DFT results

AlBrI<sub>2</sub>⁻(g) → AlBrI⁻(g) + I(g) was studied in ωB97M-V//ωB97X-D3(BJ) (remark: not checked against measurements), where its dissociation energy at 0 K equals 2.28 eV.
the gas-phase dissociation Mo(CF3)Cl5⁻ → MoCl5 + CF3⁻ was studied in ωB97M-V//ωB97X-D3(BJ) (remark: not checked against measurements; far from the other functionals), where its dissociation energy at 0 K equals 3.25 eV.
the separation of In(CF<sub>3</sub>)⁺ into In⁺ and CF<sub>3</sub> fragments in vacuum was studied in ωB97M-V//ωB97X-D3(BJ) (remark: not checked against measurements), where its dissociation energy at 0 K equals 0.16 eV.
Within ωB97M-V//ωB97X-D3(BJ), the gas-phase dissociation Ru(O2CH)2⁻ → Ru(O2CH) + O2CH⁻ (remark: not checked against measurements; a ground state's spin is unsure) is found to have a dissociation energy at 0 K of 2.42 eV.
Within ωB97M-V//ωB97X-D3(BJ), the gas-phase dissociation Al(tBu)2⁻ → Al(tBu) + tBu⁻ (remark: not checked against measurements) is found to have a dissociation energy at 0 K of 2.52 eV.
Within ωB97M-V//ωB97X-D3(BJ), the gas-phase dissociation BF(NH3)⁺ → BF + NH3⁺ (remark: not checked against measurements) is found to have a dissociation energy at 0 K of 2.94 eV.
Within ωB97M-V//ωB97X-D3(BJ), the gas-phase dissociation TiCl3(NEtMe)⁻ → TiCl3⁻ + NEtMe (remark: not checked against measurements) is found to have a dissociation energy at 0 K of 3.04 eV.
Within ωB97M-V//ωB97X-D3(BJ), the gas-phase dissociation Si(tBu)Cl3⁻ → Si(tBu)Cl2⁻ + Cl (remark: not checked against measurements) is found to have a dissociation energy at 0 K of 2.72 eV.
O⁺ elimination from POF<sub>3</sub>⁺ in vacuum to yield PF<sub>3</sub> was studied in ωB97M-V//ωB97X-D3(BJ) (remark: not checked against measurements), where its dissociation energy at 0 K equals 6.83 eV.
Within ωB97M-V//ωB97X-D3(BJ), the gas-phase dissociation BMe(NH2)2⁺ → B(NH2)2 + CH3⁺ (remark: not checked against measurements) is found to have a dissociation energy at 0 K of 5.18 eV.
Within ωB97M-V//ωB97X-D3(BJ), I⁺ elimination from LuI<sub>2</sub>⁺ in vacuum to yield LuI (remark: not checked against measurements; includes a large, rough spin-orbit shift) is found to have a dissociation energy at 0 K of 6.43 eV.
Within ωB97M-V//ωB97X-D3(BJ), the splitting of gaseous RuH⁻ into a neutral ruthenium atom and a singly charged hydrogen anion (remark: not checked against measurements; spin-contaminated; an atom's spin-orbit lowering may be too small) is found to have a dissociation energy at 0 K of 2.64 eV.
Within ωB97M-V//ωB97X-D3(BJ), the gas-phase dissociation Al(iBu)3⁺ → Al(iBu)2 + iBu⁺ (rearranged) (remark: not checked against measurements) is found to have a dissociation energy at 0 K of 1.97 eV.
the gas-phase dissociation Mo(C4H6)(CO)3⁻ → Mo(CO)3⁻ + 1,3-C4H6 (ligand: butadiene) was studied in ωB97M-V//ωB97X-D3(BJ) (remark: not checked against measurements), where its dissociation energy at 0 K equals 2.85 eV.
the breakup of the free negative ion ZrCl<sub>3</sub>(NSi<sub>2</sub>H<sub>6</sub>)⁻ into ZrCl<sub>2</sub>(NSi<sub>2</sub>H<sub>6</sub>) and Cl⁻ fragments was studied in ωB97M-V//ωB97X-D3(BJ) (remark: not checked against measurements), where its dissociation energy at 0 K equals 2.84 eV.
Within ωB97M-V//ωB97X-D3(BJ), the gas-phase dissociation COCl2⁻ → CCl2⁻ + O (remark: not checked against measurements) is found to have a dissociation energy at 0 K of 6.85 eV.